DFT results

r2SCAN with HSE06 band edges predicts that antisite gallium on the mercury sublattice (GaHg) in TlHgGaF6 (space group #149) (optimal growth conditions for forming the defect) (remark: further charges may be stable) has a formation energy with Fermi level at valence band top (charge +1) of -1.27 eV and a formation energy with Fermi level at valence band top (charge 0) of 0.57 eV.
r2SCAN+rVV10 with HSE06 band edges predicts that Zn on Tm's site in CsTmZnSe3 (space group Cmcm) (in the growth that favours it most) has a formation energy with Fermi level at valence band top (charge +1) of 1.07 eV, a formation energy with Fermi level at valence band top (charge 0) of 1.12 eV and a formation energy with Fermi level at valence band top (charge -1) of 1.97 eV.
r2SCAN with HSE06 band edges gives F on S's site in YMgInS4 (space group Imma) (site 8i at 0.24 0.25 0.01, in the growth that favours it most) a formation energy with Fermi level at valence band top (charge +1) of -0.70 eV, a formation energy with Fermi level at valence band top (charge 0) of 1.00 eV and a formation energy with Fermi level at valence band top (charge -1) of 3.21 eV.
r2SCAN+rVV10 with HSE06 band edges gives interstitial Te in BiSbTe3 (space group R3m) (in the growth that favours it most) (remark: further charges may be stable) a formation energy with Fermi level at valence band top (charge 0) of 1.78 eV, a formation energy with Fermi level at valence band top (charge -1) of 2.68 eV and a formation energy with Fermi level at valence band top (charge -2) of 3.19 eV.
r2SCAN with HSE06 band edges gives a magnesium interstitial defect (Mg(i)) in ceria (cerium dioxide) (optimal growth conditions for forming the defect) (remark: further charges may be stable) a formation energy with Fermi level at valence band top (charge +2) of -2.60 eV.
r2SCAN+rVV10 with HSE06 band edges predicts that a titanium-site vacancy (VTi) in ZrTiS4 (space group #12) (optimal growth conditions for forming the defect) (remark: further charges may be stable) has a formation energy with Fermi level at valence band top (charge +2) of 1.93 eV, a formation energy with Fermi level at valence band top (charge 0) of 2.74 eV, a formation energy with Fermi level at valence band top (charge -1) of 4.04 eV, a formation energy with Fermi level at valence band top (charge -2) of 4.10 eV and a formation energy with Fermi level at valence band top (charge -4) of 5.65 eV.
r2SCAN with HSE06 band edges predicts that nitrogen on the selenium site (NSe) in Cu3Ga3SiSe8 (space group #81) (Wyckoff site 4h, x = 0.25, y = 0.25, z = 0.39, growth conditions giving the lowest defect formation energy) (remark: further charges may be stable) has a formation energy with Fermi level at valence band top (charge 0) of 2.77 eV and a formation energy with Fermi level at valence band top (charge -1) of 3.15 eV.
r2SCAN+rVV10 with HSE06 band edges predicts that Zr on Ac's site in AcBi3S6 (space group P21/m) (in the growth that favours it most) has a formation energy with Fermi level at valence band top (charge +2) of 0.22 eV, a formation energy with Fermi level at valence band top (charge +1) of 0.14 eV and a formation energy with Fermi level at valence band top (charge 0) of 2.17 eV.
r2SCAN with HSE06 band edges predicts that a sulfur interstitial (S(i)) in NaCuTiS3 (space group #62) (optimal growth conditions for forming the defect) (remark: further charges may be stable) has a formation energy with Fermi level at valence band top (charge 0) of 1.44 eV.
r2SCAN with HSE06 band edges predicts that nickel on the copper site (NiCu) in Cu10Te4S13 (space group #8) (Wyckoff position 2a at (0, 0, 0), chemical potentials most favourable to the defect) (remark: further charges may be stable) has a formation energy with Fermi level at valence band top (charge 0) of 0.93 eV and a formation energy with Fermi level at valence band top (charge -1) of 1.86 eV.
r2SCAN with HSE06 band edges predicts that a phosphorus-site vacancy (VP) in InAlP2 (space group #122) (optimal growth conditions for forming the defect) (remark: further charges may be stable) has a formation energy with Fermi level at valence band top (charge +3) of 0.94 eV, a formation energy with Fermi level at valence band top (charge +2) of 1.28 eV, a formation energy with Fermi level at valence band top (charge +1) of 1.34 eV, a formation energy with Fermi level at valence band top (charge 0) of 2.93 eV, a formation energy with Fermi level at valence band top (charge -1) of 4.42 eV and a formation energy with Fermi level at valence band top (charge -2) of 6.92 eV.
r2SCAN with HSE06 band edges predicts that a substitutional indium impurity (InSi) in diamond cubic silicon (optimal growth conditions for forming the defect) (remark: further charges may be stable) has a formation energy with Fermi level at valence band top (charge 0) of 1.79 eV and a formation energy with Fermi level at valence band top (charge -1) of 2.03 eV.